## InGaZnO4 [P2/m], Nb on Ga's site, Ga and Zn ordered in rows, charge +2, atom: Ga with 4 O at 1.85 to 1.90 Å, 3.3 Å from the defect
r2SCAN ΔSCF results
remark: such values missed their lab check, which had only other elements
Ga 2p core-level shift (CLS) referenced to the ideal bulk crystal: 0.90 eV
initial-state component of the gallium 2p XPS chemical shift, referenced to the defect-free host: 0.92 eV
ΔEB(Ga 2p) due to final-state effects (vs. the pristine host): -0.02 eV